First-principles data

Calculations on the Sc4LiO5(110) surface (I4/m) with DFT (r2SCAN) yield a surface energy γ of 1.42 J m-2.

Calculations on Sr3Ni2O5 (Immm) with DFT (r2SCAN) yield a rigidity modulus of 76 GPa and an elastic modulus (E) of 189 GPa.